1. Ca3Mg intermetallic in Cmcm, +0.75% uniaxial strain along [001]: r2SCAN longest Ca bond length in the first coordination shell 4.298 Å, mean lateral strain ε_lat -0.309 %
2. CaAg2 intermetallic in Imma, +1% biaxial strain in the (001) plane: r2SCAN longest Ca bond length in the first coordination shell 4.042 Å, strain perpendicular to the (001) plane -1.058 %
3. SrCaPd2Al4Si2 in C2, -2.4% biaxial strain in the (100) plane: r2SCAN longest Ca bond length in the first coordination shell 3.514 Å, strain perpendicular to the (100) plane 2.509 %
4. calcium vanadium oxide (Ca2V3O8) in C2/m, -1.5% biaxial strain in the (001) plane: HSE06 longest Ca bond length in the first coordination shell 2.390 Å, strain perpendicular to the (001) plane 1.354 %
5. calcium tantalum oxide (Ca2TaO3) in Immm, at 16 GPa: r2SCAN longest Ca bond length in the first coordination shell 2.296 Å, volume change -7.800 %
6. barium calcium cadmium antimonide (BaCaCdSb2) in Cmc2_1, +1% uniaxial strain along [100]: HSE06 longest Ca bond length in the first coordination shell 3.462 Å, mean lateral strain ε_lat -0.315 %
7. SrCaMg2Ag4 intermetallic in Pmm2: r2SCAN longest Ca bond length in the first coordination shell 3.914 Å
8. Ba2CaAu intermetallic in Pmmn, -0.8% biaxial strain in the (100) plane: r2SCAN longest Ca bond length in the first coordination shell 2.954 Å, strain perpendicular to the (100) plane 0.688 %
9. Ca4Bi4O8IBr3 in Cm, -1.5% biaxial strain in the (010) plane: r2SCAN longest Ca bond length in the first coordination shell 2.329 Å, strain perpendicular to the (010) plane 0.668 %
10. Ca2In in Pnma, +1% biaxial strain in the (001) plane: r2SCAN longest Ca bond length in the first coordination shell 4.090 Å, strain perpendicular to the (001) plane -0.553 %
11. barium calcium titanium oxide (BaCaTi2O6) in Pmm2, +2.4% biaxial strain in the (100) plane: HSE06 longest Ca bond length in the first coordination shell 3.002 Å
12. calcium gold silicide (CaAu5Si2) in Immm, +0.5% uniaxial strain along [010]: r2SCAN longest Ca bond length in the first coordination shell 3.842 Å, mean lateral strain ε_lat -0.185 %